Simulation summary

r2SCAN+rVV10 predicts that the etch step (*N)2(*NH)Si(NH2) + H2O(g) → (*N)2(*NH)Si(OH) + NH3(g) (H2O replacing NH2) on β-Si3N4(0001) with 6.0 NH2 and 6.0 NH per nm² (1.50 nm² cell) has a bond length of the newly formed Si–O bond in the product state of 1.64 Å.
r2SCAN+rVV10 gives hydroxylated rutile SnO2(110) with 4.7 terminal OH and 4.7 bridging OH per nm², with ClF3 adsorbed (adsorbed without dissociation, 0.78/nm²) (remark: not checked against measurements; depends on the slab's thickness; a bond of the surface opens) an electronic adsorption energy ΔE_ads, exothermic negative of -0.96 eV.
CCSD(T)//ωB97X-D3(BJ) gives gaseous GeH4 (name: germane) a vertical ionization potential of 12.39 eV.
PBEsol + Landauer transport gives Mg at the Σ11 (113)[1-10] symmetric tilt grain boundary in fcc Cu (substituting for Cu, 4.72 solute atoms per nm²) (remark: the same calculation in r2SCAN missed its lab check on pure metals' clean boundaries; may not be converged) an additional specific resistance due to the solute of 0.0458 fΩ m², a resistance–area product (RA) of 0.111 fΩ m², a mean electron reflection probability of 11.2 % and a Landauer G/A of 1.010 ×10¹⁵ S/m².
HSE06 on r2SCAN+rVV10 geometries predicts that cerium-doped HfO2 in the polar Pca2_1 phase, Ce on 6.25% of cation sites ((111) layer under equibiaxial strain of +1%, one Hf30Ce2O64 special quasi-random cell, domain-wall-free switching with interchange of spacer and polar sublayers) (remark: another path to the same state is lower) has a theoretical energy gap (at the transition state) of 4.18 eV.
LAK on r2SCAN geometries gives an O atom (bonded to 2 In and 1 Ga; 2.80 Å from the defect) at an O vacancy holding one H (charge +1; as H on metal; the missing O was bonded to 1 In, 1 Ga and 1 Zn; nearest metals Ga at 1.8 Å, In at 2.1 Å, Zn at 2.4 Å, In at 3.2 Å and Zn at 3.3 Å) in amorphous In-Ga-Zn oxide (In:Ga:Zn = 4:2:3) (remark: such values missed their lab check; a learned potential made the glass) a nuclear quadrupole coupling constant C_Q of ¹⁷O of 4.33 MHz.
r2SCAN+rVV10 predicts that (Ca, Ti)-codoped w-GaN with Ca on 8.33% and Ti on 8.33% of cation sites ((0001) thin film under -2% biaxial strain, one quasirandom Ga40Ca4Ti4N48 supercell) (remark: not checked against measurements) has a longitudinal acoustic velocity along c (open circuit) of 7.81 km/s.
r2SCAN predicts that the Ga–C complex (Ga_Si–C_i) in diamond cubic Si (Fd-3m) (total spin moment of 0 μB in the +1 charge state and 1 μB in the 0 charge state, with a metastable structure in the +1 charge state) (remark: one charge would lose its carrier to a band; such barriers missed their lab check, and real ones can be far lower) has a hole capture barrier Eb (classical, CCD, initial charge state q = 0) of 0.36 eV and a ΔEb for h⁺ capture (Marcus), initial charge state 0 of 0.40 eV.